First-principles data

We ran rev-vdW-DF2//r²SCAN+rVV10 on the reaction O-[C3H9Si]* + HfCp2Me2 → O-Hf(C5H5)2Me* + [C3H9Si]Me (HfCp2Me2 = bis(cyclopentadienyl)dimethylhafnium) at a full inhibitor layer of (dimethylamino)trimethylsilane (bound by SiMe3(NMe2) + H* → SiC3H9* + C2H7N; 2.8 per nm²), less one molecule per cell, on a-SiO2 with an OH site density of 4.1 sites/nm² (surface cell area 1.45 nm²) (remark: not checked against measurements; one patch of a glass that a learned potential made; the slab has a lower form) and found that its reaction energy to the adsorbed products, relative to the separated reactants is 0.04 eV.
We ran HSE06-D3(BJ)//r²SCAN+rVV10 on the etch step (*Ge)GeH3 + H(g) → *Ge• + GeH4(g) (H• breaking the last Ge-Ge back bond; once the site has reacted with 2 H2) on H-terminated Si0.5Ge0.5(100)-(2×1) surface with one H per dimer atom (1.22 nm² supercell) (remark: not checked against measurements; its electronic state is in doubt; one random arrangement of the alloy) and found that its reaction energy before product desorption, relative to the separated reactants is -1.54 eV and its E_des of the gaseous product is 0.36 eV.